Calculated properties

Formula, Space group, System, Theory, Remark, Result
GaAlAs2 (P-4m2) with a substitutional Be concentration of 3.4×10²⁰/cm³ (3.12% of Al lattice sites), -, "ordered alloy, periodic array of neutral dopants, at the undoped r2SCAN lattice, no spin-orbit coupling", TASK on r²SCAN geometries, the same calculation in HSE06 missed its lab check, "calculated bandgap shift upon doping, measured between the host-like band edges -0.025 eV"
"OH-covered monoclinic HfO2(-111) (2.3 terminal OH nm⁻², 2.3 bridging OH nm⁻²)", -, "band of the O-H stretch of hydrogen-bonded OH bonded to two Hf (one mode per cell) at the reacting site before the step O-H* + O-Hf(OH)3* → (O)2Hf(OH)2* + H2O (earlier: HfCl4 binds at O-H and loses Cl as HCl, then H2O replaces the grafted group's Cl with OH, releasing HCl (three times)), 1.3 nm² cell", r²SCAN+rVV10, such values missed their lab check in r2SCAN+rVV10; rough for a hydrogen-bonded group, ν_anh (Morse estimate) 2738 cm-1
Ru_i in amorphous As2Se3, -, "charge +1, mean over cells' lowest sites", r2SCAN meta-GGA, this method missed its lab check; a learned potential made the glass; the guest binds to a flaw of the glass in some cells, distance from Ru to its nearest neighbor 2.38 Å
Ru(EtCp)2 adsorbed on bare wurtzite ZnO(10-10), -, "coverage 0.54 per nm², intact", r²SCAN+rVV10, not checked against measurements, "energy of adsorption, negative when adsorption is favorable -1.47 eV"
"In-Ga-Zn oxide (amorphous, 10:1:1 metal atomic ratio)", -, "O atom (bonded to 3 In; 3.10 Å from the defect) at interstitial H (charge +1; as a hydroxyl; nearest metals In at 2.8 Å, Zn at 2.8 Å, In at 2.9 Å, Ga at 3.4 Å and In at 3.7 Å)", r2SCAN meta-GGA, "such values missed their lab check; a learned potential made the glass; includes a lasting rearrangement of the glass; the sign means little, as η is near 1", ¹⁷O NMR quadrupolar coupling parameter C_Q 4.78 MHz; electric field gradient asymmetry parameter 0.93
Si at the symmetric Σ9 (114)[1-10] tilt GB in Ir (fcc), -, "substituting for Ir, 3.19 solute atoms per nm²", r2SCAN meta-GGA, a lower structure may exist, "minimum Si-Ir distance 2.43 Å; min. Si-Si interatomic distance, d_min 2.72 Å; Si solute Bader net charge 1.54 e; extra boundary-normal displacement of the grains compared with the clean boundary (positive = expansion) -0.11 Å"
"dried amorphous SiO2, with strained, exposed Si and 1.4 free OH per nm²", -, "reaction O-H* + AlMe3 → O-AlMe2* + CH4 (first ligand exchange), 1.45 nm² cell", ωB97M-V//r²SCAN+rVV10 with a CCSD(T) cluster correction, not checked against measurements; one patch of a glass that a learned potential made, "E_ads before reaction (negative = bound) -1.06 eV; ΔE_rxn from the separated reactants to the separated products -2.36 eV; reaction energy ΔE, separated reactants → adsorbed products (before desorption) -2.46 eV; energy cost of desorbing the gaseous product from the surface 0.10 eV"
one Cl atom on suspended h-BN monolayer with 6 O atoms substituted at the rim of a four-atom vacancy made of one N and its three neighbours, -, -, rev-vdW-DF2 on r²SCAN+rVV10 geometries, barely checked against measurements; a site away from the opening is lower, "BE at the most stable site (vs. gas-phase atom, positive if bound) 0.42 eV; energy relative to ½ Cl2, at its deepest site 1.00 eV; deepest-site energy with respect to the adsorbed atom on the undefected layer 0.32 eV"
MgO, Fm-3m, "C on O's site, net spin 3 μB at charge +1 and 2 μB at charge 0", HSE06 hybrid DFT, -, mass-weighted displacement ΔQ between charge states +1 and 0 1.40 amu^½ Å; ΔR_max between charge states +1 and 0 0.09 Å
reactant complex of the gas-phase ligand exchange Ti(N(CH3)2)3Cp + AlCl3 → Ti(N(CH3)2)3Cl + AlCpCl2, -, singlet, ωB97M-V//ωB97X-D3(BJ), not checked against measurements, relative enthalpy at 298 K (vs. separated reactants) -181.8 kJ mol⁻¹
parallel bilayer of MoSi2N4 with its upper layer shifted 5/12 of the cell's long diagonal from AbBcBbA AbBcBbA stacking, -, "at +2% biaxial strain, sites lettered from the bottom, anions in capitals, AbBcBbA BcCaCcB is at 1/3", r²SCAN+rVV10, not checked against measurements, energy referenced to the AbBcBbA BcCaCcB stacking configuration 8.04 meV per unit cell; d_int (distance between the layers' facing atomic planes) 3.034 Å; potential step (top vacuum minus bottom vacuum) 106.9 mV
clean monoclinic WO3(001) surface, -, "etch step CH3F(g) → CH3 (on 1 O) + F (on 1 W) (CH3F breaking its C-F bond), 1.08 nm² cell", transition-state theory on HSE06-D3(BJ)//r²SCAN+rVV10, not checked against measurements, "log10 k_ads→TS (s⁻¹) at 600 °C, adsorbed state as reactant -0.9"
gas-phase dissociative ionization e⁻ + SiMe2F(NHSiMe3) → SiMeF(NHSiMe3)⁺ + CH3 + 2 e⁻, -, -, CCSD(T)//ωB97X-D3(BJ), not checked against measurements, 0 K thermochemical limit for the reaction 10.08 eV
GaN(0001) with 0.75 ML Cl (three per four top-layer Ga atoms), -, "one impact of a neutral 25 eV Ar atom, incident along the normal, aimed at a point 0.1 Å from the middle of the widest gap between the top atoms, on a line that passes 0.89 Å from Ga 0.1 Å below the top and 0.96 Å from N 0.7 Å below the top, slab at 0 K", r²SCAN molecular dynamics, "one trajectory, not a mean", maximum recoil energy of any Cl target atom 1.49 eV
W(110)-(2×1)-O with O in threefold hollows at half-monolayer coverage, -, "band of the antisymmetric N-C stretch of CH3 bonded to N (mixed with the rock of CH3 bonded to N; one mode per cell) at the reacting site after the step SiMe3(NMe2) → SiMe3* + NMe2*, 1.1 nm² cell", r²SCAN+rVV10, such values missed their lab check in r2SCAN+rVV10; the product may have lower forms, ω_harm 1026 cm-1
alpha-Al2O3, R-3c, "interstitial Ru, charge +1, spin 1/2, about Ci symmetry, nucleus: Al with 6 O at 1.82 to 1.99 Å, 3.73 Å from the atom with the most spin, mean of 2 alike", HSE06 hybrid DFT, -, aluminum-27 nuclear quadrupole coupling eQV_zz/h -5.58 MHz; asymmetry parameter η 0.44; site spin magnetisation (Voronoi-cell integration) 0.003 electrons; PAW-sphere s spin population of the atom 0.001 electrons; site-projected net spin of p character (PAW sphere) 0.001 electrons; d contribution to the site's PAW-sphere spin magnetisation 0.001 electrons